Computed values

Task: estimate the HSE06 on r²SCAN geometries result for an O atom (bonded to 2 In, 1 Ga and 1 Zn; 3.34 Å from the defect) at interstitial H (charge +1; as a hydroxyl; nearest metals Zn at 2.5 Å, Zn at 2.5 Å, In at 2.6 Å, In at 2.8 Å and In at 3.1 Å) in amorphous InGaZnO4 (remark: such values missed their lab check; a learned potential made the glass; includes a lasting rearrangement of the glass).
Answer: C_Q(¹⁷O) 1.89 MHz